At the r²SCAN level, an O atom (bonded to 2 Ga and 1 Zn; 3.05 Å from the defect) at an O vacancy holding one H (charge +1; as H on metal; the missing O was bonded to 2 In and 2 Zn; nearest metals Zn at 1.7 Å, In at 2.3 Å, Zn at 2.4 Å, In at 2.8 Å and Zn at 4.3 Å) in a-InGaZnO₄ at a low density of 5.24 g/cm³ (remark: such values missed their lab check; a learned potential made the glass; includes a lasting rearrangement of the glass) shows a ¹⁷O NMR quadrupolar coupling parameter C_Q of 3.77 MHz and an electric field gradient asymmetry parameter of 0.78.
At the HSE06-D3(BJ)//r2SCAN+rVV10 with a ωB97M-V cluster correction level, the reaction O-MoCl4* + HCOOH → O-MoCl3(O2CH)* + HCl (co-reactant's ligand exchange; following O-H* + MoCl5 → O-MoCl4* + HCl; the grafted Mo is bonded to one O of the surface) on α-cristobalite SiO₂(101) with 4.9 single Si-OH groups per nm² (1.63 nm² supercell) (remark: r2SCAN+rVV10 missed its lab check on barriers; a lower path may exist) shows an activation energy from the adsorbed state of 0.90 eV, an apparent activation energy (TS relative to the separated reactants) of 0.03 eV and an Ea,rev (from adsorbed products) of 0.15 eV.
At the HSE06 at r2SCAN's lattice level, a complex of a substitutional tantalum impurity at the hafnium site and hydrogen in an interstitial position (Ta_Hf–Hᵢ) in monoclinic HfO₂ in P2₁/c (C1 geometry, q = 0) shows a H–Ta bond length at the defect of 1.728 Å.
At the optB88-vdW//rev-vdW-DF2 level, Ru(101̄1): cyclo[C(CH₂CH₃)CH₂CH₂CH₂CHCH]* → cyclo[C(CH₂CH₃)CH₂CH₂CHCHCH]* + H* (remark: not checked against measurements) shows an energy change of the surface reaction, each species adsorbed on its own of -0.50 eV.